Simulation summary

[PBE] (001) Bi1 Zn1 surface (Pbca), 8.5 Å slab: mean distance to the nearest neighbour = 2.670 Å, distance between the film's outermost nuclei = 6.351 Å, shortest distance between two atoms = 2.587 Å
[PBE] (11-20) C1 Sc2 Se1 surface (P3m1), 7.6 Å slab: mean distance to the nearest neighbour = 2.196 Å, distance between the film's outermost nuclei = 6.840 Å, shortest distance between two atoms = 1.974 Å
[PBEsol] (110) B2 CuZn surface, 6.2 Å slab: mean distance to the nearest neighbour = 2.497 Å, distance between the film's outermost nuclei = 4.305 Å, shortest distance between two atoms = 2.474 Å
[PBEsol] PdAuSn2 (P-3m1), (10-10) surface, 10.8 Å film: mean distance to the nearest neighbour = 2.714 Å, distance between the film's outermost nuclei = 9.276 Å, shortest distance between two atoms = 2.681 Å
[PBE] (100) Al1 La1 Ni1 Sb1 surface (Pmn21), 6.3 Å slab: mean distance to the nearest neighbour = 2.656 Å, distance between the film's outermost nuclei = 4.944 Å, shortest distance between two atoms = 2.482 Å
[LDA] (10-10) Co2 Ni1 Si6 surface (P-3m1), 6.5 Å slab: mean distance to the nearest neighbour = 2.255 Å, distance between the film's outermost nuclei = 5.287 Å, shortest distance between two atoms = 2.240 Å
[PBEsol] (100) Fe1 Ni1 Si2 Y1 surface (I-4m2), 3.8 Å slab (remark: doubtful): mean distance to the nearest neighbour = 2.319 Å, distance between the film's outermost nuclei = 2.927 Å, shortest distance between two atoms = 2.219 Å
[PBEsol] (110) rocksalt BaTe surface, 14.8 Å slab: mean distance to the nearest neighbour = 3.394 Å, distance between the film's outermost nuclei = 12.27 Å, shortest distance between two atoms = 3.345 Å
[PBEsol] (11-20) ordered In0.5Ga0.5As0.5Sb0.5 surface (P3m1), 10.7 Å slab: mean distance to the nearest neighbour = 2.534 Å, distance between the film's outermost nuclei = 9.112 Å, shortest distance between two atoms = 2.400 Å
[PBE] (10-10) Al1 N1 W2 surface (P63/mmc), 4.9 Å slab: mean distance to the nearest neighbour = 2.238 Å, distance between the film's outermost nuclei = 5.075 Å, shortest distance between two atoms = 2.052 Å
[PBEsol] (11-20) C1 N1 Ta1 Ti1 surface (R3m), 6.1 Å slab: mean distance to the nearest neighbour = 2.047 Å, distance between the film's outermost nuclei = 4.665 Å, shortest distance between two atoms = 1.984 Å
[PBE] orthorhombic Ag2SO4 (Fddd), (001) surface, 9.2 Å film: mean distance to the nearest neighbour = 1.726 Å, distance between the film's outermost nuclei = 8.202 Å, shortest distance between two atoms = 1.488 Å